DFT results

MACE-MPA-0 (machine-learned potential) run on Zn4S3O in P3m1, No. 156, (0001) in-plane biaxial strain of +1% finished: strain energy per atom = 1.551 meV atom⁻¹, avg. in-plane stress (+ = tension) = 1.337 GPa
r2SCAN meta-GGA run on RuNiGeSi in Pmn21, No. 31, -3% uniaxial deformation along [100] finished: strain energy per atom = 8.275 meV atom⁻¹, longitudinal stress in uniaxial tension (+) or compression (−) = -6.505 GPa
PET-OMAD-S (machine-learned potential) run on SnSi2C3 in P3m1, -3% biaxial strain in the (0001) plane finished: strain energy per atom = 30.62 meV atom⁻¹, avg. in-plane stress (+ = tension) = -13.82 GPa
GGA-PBEsol run on GaAl2As3 in P3m1, No. 156, (0001) in-plane biaxial strain of +1.5% finished: strain energy per atom = 4.944 meV atom⁻¹, avg. in-plane stress (+ = tension) = 2.267 GPa
GGA-PBE run on Sc2In3AlN6 in Fmmm, No. 69, [010]–[001] shear strain: +1.5% finished: strain energy per atom = 1.149 meV atom⁻¹, shearing stress = 2.074 GPa
MACE-MPA-0 (machine-learned potential) run on Au2CuSn3 in C2/m, No. 12, -2% uniaxial deformation along [010] finished: strain energy per atom = 1.122 meV atom⁻¹, longitudinal stress in uniaxial tension (+) or compression (−) = -0.780 GPa
PET-MAD-S 1.6 (machine-learned potential) run on wurtzite ZnSe, +1.5% equibiaxial strain in (0001), other strain components zero finished: strain energy per atom = 4.444 meV atom⁻¹, avg. in-plane stress (+ = tension) = 2.021 GPa
GGA-PBE run on MoTe2, sheet, +3.6% in-plane biaxial strain finished: strain energy per atom = 27.75 meV atom⁻¹, mean in-plane stress (σ_xx + σ_yy)/2 (negative in compression) = 3.208 N/m
MACE-MPA-0 (machine-learned potential) run on TaMo5N6 in C2/m, No. 12, (001) in-plane biaxial strain of +1% finished: strain energy per atom = 4.420 meV atom⁻¹, avg. in-plane stress (+ = tension) = 6.762 GPa
GGA-PBEsol run on CuAlO2 in I-42d, No. 122, (001) in-plane biaxial strain of +1.6% finished: strain energy per atom = 2.291 meV atom⁻¹, avg. in-plane stress (+ = tension) = 2.213 GPa
DFT-LDA run on YBi2O4Cl in P4/mmm, No. 123, (110) in-plane biaxial strain of +2.25% finished: strain energy per atom = 9.224 meV atom⁻¹, avg. in-plane stress (+ = tension) = 3.925 GPa
GGA-PBE run on Ba2Ge in Pnma, No. 62, +1% uniaxial deformation along [100] finished: strain energy per atom = 0.277 meV atom⁻¹, longitudinal stress in uniaxial tension (+) or compression (−) = 0.235 GPa
DFT-LDA run on InGaSe2 in R3m, -2.4% biaxial strain in the (0001) plane finished: strain energy per atom = 9.808 meV atom⁻¹, avg. in-plane stress (+ = tension) = -2.648 GPa
PET-OMat-S (machine-learned potential) run on MgZnO2 in P3m1, No. 156, (0001) in-plane biaxial strain of -3.6% finished: strain energy per atom = 25.39 meV atom⁻¹, avg. in-plane stress (+ = tension) = -9.399 GPa
SevenNet-l3i5 (machine-learned potential) run on Al2PAs in R3m, +0.5% biaxial strain in the (0001) plane finished: strain energy per atom = 0.534 meV atom⁻¹, avg. in-plane stress (+ = tension) = 0.796 GPa
AM05 run on CdZn3Te4 in Amm2, No. 38, +2.4% uniaxial deformation along [001] finished: strain energy per atom = 2.080 meV atom⁻¹, longitudinal stress in uniaxial tension (+) or compression (−) = 0.969 GPa